Calculated properties

According to r2SCAN, Ar-doped Σ13 (510)[001] symmetric tilt grain boundary in bcc Mo (solute swapped for a Mo atom 0.8 Å from the plane of the boundary, one per 0.76 nm² of boundary area) (remark: this method missed its lab check; the solute relaxes over 1 Å off that site) has a segregation energy relative to a substitutional site in bulk Mo (negative = favorable segregation) of -2.50 eV.

At the r2SCAN level, cation–anion co-doped tetragonal HfO2 (P42/nmc) with Sc on 3.12% of cation sites and H on 1.56% of anion sites (cell and ions relaxed to zero stress, single Hf31ScO63H SQS cell) (remark: the same calculation in r2SCAN+rVV10 missed its lab check) shows a total energy difference with respect to the polar Pca2_1 polymorph of 79.6 meV per formula unit.